Simulation summary

At the r2SCAN level, an O atom (bonded to 1 In and 4 Zn; 2.92 Å from the defect) at an O vacancy holding two H (charge 0; as two H on metals; the missing O was bonded to 1 In and 3 Zn; nearest metals Zn at 2.1 Å, Zn at 2.1 Å, Zn at 2.3 Å, In at 2.3 Å and Zn at 3.2 Å) in amorphous In-Zn oxide (In:Zn = 1:3) (remark: not checked against measurements; a learned potential made the glass; with the core hole its sign may differ) shows an initial-state O 1s core-level shift (CLS) from the mean O binding energy in the defect-free film of 0.43 eV and an initial-state O 1s core-level binding energy shift relative to the same atom in the defect-free structure of 0.10 eV. According to LC-ωPBE-D3(BJ)/SMD//B3LYP-D4, the wet-etch step in which aqueous F⁻ together with NH₄⁺ breaks the Si-O bond of Si(OH)F₂-OSiH₃ (cluster model for SiO₂) (associative mechanism, 3 additional explicit waters, preformed etchant complex at 1 mol/L) (remark: this method missed its lab check) has a Gibbs energy change ΔG for forming the prereaction complex from the separated reactants at 25 °C of 10.5 kJ mol⁻¹, a free energy of the Si–F bond-forming transition state TS1 relative to the isolated reactants at 25 °C of 21.4 kJ mol⁻¹, a ΔG(INT1, adduct) at 25 °C relative to separated reactants of -8.4 kJ mol⁻¹, a free energy of the second transition state (formation of the Si–O bond) relative to the isolated reactants at 25 °C of 24.5 kJ mol⁻¹, a ΔG of the second intermediate vs. separated reactants (adduct, 25 °C) of 16.4 kJ mol⁻¹ and a relative free energy of TS3 (3 H transfers, 25 °C, isolated reactants = 0) of 45.8 kJ mol⁻¹. At the r2SCAN with semicore states level, an O atom (bonded to 3 In and 1 Ga at 1.87 to 2.51 Å) in amorphous In-Ga-Zn oxide (In:Ga:Zn = 3:1:1) (defect-free, quenched sample 2) (remark: such values missed their lab check; a learned potential made the glass) shows an oxygen-17 quadrupolar coupling C_Q of 3.25 MHz. According to B2GP-PLYP-D3(BJ)//ωB97X-D3(BJ), the gas-phase dissociative electron attachment e⁻ + AlMe(iPr) → AlMe + iPr⁻ (remark: not checked against measurements) has a reaction threshold energy from thermochemistry at 0 K of 1.76 eV. According to ωB97M-V//ωB97X-D3(BJ), the Pt(CH₃)₂(CO)···NH₃ precursor complex on the gas-phase oxidative-addition pathway to PtH(CH₃)₂(NH₂)(CO) (singlet state) (remark: not checked against measurements) has a ΔH(298 K) relative to separated reactants of -111.2 kJ mol⁻¹. At the r2SCAN+rVV10 level, the band of the symmetric Ge-H stretch of GeH3 bonded to Ge (one mode per cell) at the reacting site after the step GeH4(g) → GeH3* + H* (at two bonded surface atoms (bare Ge and bare Ge)) on Ge(110) surface with all other sites capped by H (cell area 1.4 nm²) (remark: the product may have lower forms) shows a harmonic vibrational frequency of 2112 1/cm, an anharmonic frequency (Morse estimate) of 2034 1/cm and a harmonic wavenumber after deuteration (H → D) of 1498 1/cm. According to PBE0-D3(BJ), the gas-phase reaction Al(N(CH3)2)(CH3)2 → AlH(CH3)2 + CH3NCH2 (remark: the same calculation in ωB97M-V missed its lab check on main-group barriers; the saddle lies below the separated products) has a ΔH‡ at 298 K for one step of 158.0 kJ mol⁻¹ and an entropy of activation at 298 K and 1 bar for a single step of -3 J/(mol K). According to DD-PBE0 on HSE06 geometries, the Ga–Ga complex (Ga_Si–Ga_Si) in diamond cubic silicon (charge -1, spin 1/2, about D3d symmetry, nucleus: Si with 4 Si at 2.36 Å, 6.54 Å from the atom with the most spin, mean of 6 alike) has a Voronoi atomic spin population ρ of 0.002 electrons. At the B2GP-PLYP-D3(BJ)//ωB97X-D3(BJ) level, the gas-phase dissociative ionization e⁻ + CuH(acac) → CuH + acac⁺ (rearranged) + 2 e⁻ (acac: acetylacetonato) (remark: not checked against measurements) shows a reaction threshold energy from thermochemistry at 0 K of 10.44 eV. At the r2SCAN+rVV10 level, the reaction butanal → C4H8O* (in which the surface's Si-N bond parts) on non-crystalline Si₃N₄ with 4.3 surface NH₂ and 4.3 surface NH per square nanometer (1.16 nm² supercell) (remark: this method missed its lab check on barriers; its edge-sharing tetrahedra may be unusually reactive; one patch of a glass that a learned potential made; the slab has a lower form) shows a transition-state energy relative to the adsorbed state of 0.79 eV and a ΔETS (vs. separated reactants) of 0.08 eV. At the RPBE level, C_i at the asymmetric Σ27 GB of fcc Rh, (1 4̄ 1)/(1̄1 4̄ 5), θ = 35.4° (rank 3 among 129 sites, lowest MLIP energy first, solute density 1.09 nm⁻²) (remark: not checked against measurements) shows an E_seg relative to the most stable site in bulk Rh (negative if bound) of -0.81 eV. At the r2SCAN + T-matrix and Boltzmann transport level, interstitial F in wurtzite beryllium oxide (q = -1, defect density 1×10²⁰ cm⁻³, without phonon-carrier scattering) (remark: this method missed its lab check on dopants that give free carriers; the defect's scattering is probably a little low) shows a κ_lat perpendicular to c at 300 K of 141 W/(m K) and a lattice thermal conductivity along the c axis at 300 K of 139 W/(m K). At the r2SCAN + transition-state theory level, interstitial hydrogen in amorphous indium zinc oxide (In:Zn = 1:1) (N = 162 atoms, sample 3) (remark: a learned potential made the glass; not checked against measurements) shows a D(H⁺)/D(D⁺) at 100 °C of 2.7, a D(H⁺)/D(D⁺) at 200 °C of 2.1, a D(H⁺)/D(D⁺) at 300 °C of 1.8 and a D(H⁺)/D(D⁺) at 400 °C of 1.7. According to PBEsol + Boltzmann transport with a constant relaxation time, fluorite-type AuGa₂ (DFT-r2SCAN optimised crystal structure) (remark: the same calculation in r2SCAN missed its lab check on Hall coefficients for a constant mean free path) has an ordinary Hall coefficient R0 in the weak-field limit at 295 K (negative for electron-like carriers) of 0.827 ×10⁻¹⁰ m³/C. At the LAK on r2SCAN geometries level, an O atom (bonded to 2 In, 1 Ga and 1 Zn; 3.16 Å from the defect) (the lower in coupling of 2 such) at an O vacancy holding one H (charge -1; as H on metal; the missing O was bonded to 1 Ga and 3 Zn; nearest metals Zn at 1.8 Å, Zn at 1.9 Å, Zn at 2.0 Å, Ga at 3.0 Å and In at 3.3 Å) in amorphous InGaZnO4 (remark: such values missed their lab check; a learned potential made the glass; it may ionize in a larger cell; metals trap two of the electrons, and in HSE06 such forms are almost never as stable as charge +1) shows an oxygen-17 quadrupolar coupling C_Q of -2.78 MHz. According to ωB97M-V//r2SCAN+rVV10 with a CCSD(T) cluster correction, the reaction O-Zr(C5H5)(NMe2)2* → O-ZrH(C5H5)(NMe2)* + MeN=CH2 (β-hydride elimination; following O-H* + ZrCp(NMe2)3 → O-Zr(C5H5)(NMe2)2* + HNMe2; the grafted Zr is bonded to one O of the surface) on low-cristobalite SiO₂(101) with 4.9 single silanol groups per square nanometre (1.63 nm² surface cell) (remark: not checked against measurements) has an activation barrier of 2.02 eV, an Eb,rev referenced to the adsorbed products of 0.35 eV and an overall reaction barrier, maximum energy rise from any state to a subsequent state, including product desorption of 2.33 eV.